According to HSE06, KHCl₂ [#140] has a calculated bandgap energy of 7.0 eV.
At the r²SCAN level, MgRh₃O₆ [#10] shows a single-crystal elastic constant C11 of 389 GPa, a single-crystal elastic constant C12 of 143 GPa, a single-crystal elastic constant C13 of 150 GPa, a single-crystal elastic constant C22 of 336 GPa, a single-crystal elastic constant C23 of 131 GPa and a single-crystal elastic constant C33 of 346 GPa.
At the r²SCAN level, Ti₃V₃Ga₂ [#155] shows a density of states at the Fermi energy of 0.75 per eV per atom.
According to r²SCAN, Fe₅CoAl₆ [#10] has a net magnetization of 0.0 μB/atom.
At the r²SCAN level, Ba₃Zn₄Ga₂ [#12] (remark: metallic, and in good metals electrons carry most of the heat) shows a B/G ratio of 3.40, a speed of sound (longitudinal) of 3.05 km/s, a shear-wave speed cs of 1.40 km/s, an average acoustic velocity of 1.58 km/s, a Debye temperature of 153 K and a minimum phonon thermal conductivity of 0.35 W m-1 K-1.
According to r2SCAN+rVV10, K3TlU2Se6 [C2/m] has a volume of 31 Å³ per atom.
According to r²SCAN, rutile-like MnC₄N₆ has an electron effective mass along the c axis of 1.3 m_e, an electron m* (∥ b) of 9.1 m_e and a me* along a of 9.9 m_e.
According to r²SCAN, Ca₂PdCu₃Sb₄ [#115] has a density of states at the Fermi energy of 0.35 per eV per atom.
According to HSE06, Rb2PtPo2 [Immm] has a calculated bandgap energy of 1.0 eV.
According to r²SCAN, Ba₂GdCu₃O₇ [#47] has a ρλ along the worst axis of 561 ×10⁻¹⁶ Ω m².
According to r²SCAN, Ti₄AuSnN₂ [#187] has a real permittivity ε′ at 633 nm of 4.6 and an absorptive part ε2 of the complex permittivity for 633 nm light of 23.
According to r²SCAN, Y2Fe5Co12 [R-3m] has an E_f of -0.1 eV per atom.
According to r2SCAN+rVV10, In₂ZrS₃ [#11] has a volume of 24 Å³ per atom.
According to r²SCAN, K₂Pu₃O₈(SeO₃)₂ [#2] has a hole mass along an axis tilted 6° from [111] of 3.2 m_e and a hole mass along an axis tilted 10° from [1−1−1] of 11 m_e.
At the r²SCAN level, B27 FeB shows an iron 3d occupation number per atom of 6.7, a mean energy of the filled iron 3d states measured from the Fermi level of -3.15 eV, a boron 2p occupation number per atom of 2.7 and a mean energy of the filled boron 2p states measured from the Fermi level of -5.72 eV.
According to r2SCAN+rVV10, AuGeTe3 [C2/m] has an average QTAIM atomic volume of Au of 25.3 Å³, an average QTAIM atomic volume of Ge of 21.2 Å³ and an average QTAIM atomic volume of Te of 35.6 Å³.
According to r2SCAN+rVV10, CuCd₂InSe₄ [#8] has an E_f of -0.6 eV per atom.
At the r²SCAN level, La₂TaNbN₅ [#36] shows a La-5d N(EF) per eV per La atom of 0.20, a La-4f N(EF) per eV per La atom of 0.082, a Ta-5d N(EF) per eV per Ta atom of 0.65, a Nb-4d N(EF) per eV per Nb atom of 0.96 and a N-2p N(EF) per eV per N atom of 0.093.
At the r²SCAN level, Gd2Si2O7 [P-1] shows an incompressibility of 136 GPa.
According to r²SCAN, Eu3Rh4Pb13 [Pm-3n] has a single-crystal elastic constant C11 of 108 GPa, a single-crystal elastic constant C12 of 43.6 GPa and a single-crystal elastic constant C44 of 21.0 GPa.
According to r2SCAN+rVV10, Na₃VSe₄ [#215] has an average net Bader charge per Na atom of 0.86 e, an average net Bader charge per V atom of 1.46 e and an average net Bader charge per Se atom of -1.01 e.
According to r²SCAN, Ta₂NiPt [#99] has an imaginary part of the interband dielectric function at 0.5 eV of 15, an imaginary part of the interband dielectric function at 0.75 eV of 27, an imaginary part of the interband dielectric function at 1 eV of 34, an imaginary part of the interband dielectric function at 1.25 eV of 29, an imaginary part of the interband dielectric function at 1.5 eV of 21 and an imaginary part of the interband dielectric function at 2 eV of 26.
At the r²SCAN level, HfPt₆Sn [#123] shows an incompressibility of 230 GPa.
At the r2SCAN+U+rVV10 level, TlCaMnCl5 [C2/c] shows a shortest Mn–Cl distance of 2.37 Å, a shortest Ca–Cl distance of 2.63 Å and a shortest Tl–Cl distance of 3.04 Å.